First-principles data

* CH3C(CH2)OH adsorbed on the Pt (111) facet: rev-vdW-DF2 zero-point energy change on adsorption 0.02 eV, net Bader charge on the adsorbate 0.16 e, work function change on adsorption (one adsorbate per 1.29 nm²) -0.51 eV, highest harmonic wavenumber of the adsorbate 3371 cm-1